Simulation summary

(001) LiO2 surface (No. 205), film thickness 7.2 Å
functional: r2SCAN+D4
E_vac − EF: 5.70 eV

ScAuSi (P-6m2), (11-20) surface, 6.3 Å film
functional: r2SCAN
E_vac − EF: 4.41 eV

GaGe2Bi, (110) film, about 8 Å thick
functional: HSE06
remark: doubtful: this k-mesh is coarse for a metal
E_vac − EF: 4.31 eV

(100) RhSrBaO3 surface (No. 12), film thickness 13.0 Å
functional: PBEsol
E_vac − EF: 2.21 eV

(10-10) Ga2AgPd2Sc surface (No. 164), film thickness 7.6 Å
functional: PBEsol
E_vac − EF: 4.65 eV

(10-10) AuPd2Sc3Mg3 surface (No. 189), film thickness 6.2 Å
functional: TM
E_vac − EF: 3.48 eV

TiHfS4, Nb_Hf center in a sheet, substitution level 1/6
functional: r2SCAN
remark: doubtful
E_vac − EF: 5.59 eV

(101) PtFeTa4 surface (No. 124), film thickness 5.9 Å
functional: PBEsol
E_vac − EF: 4.38 eV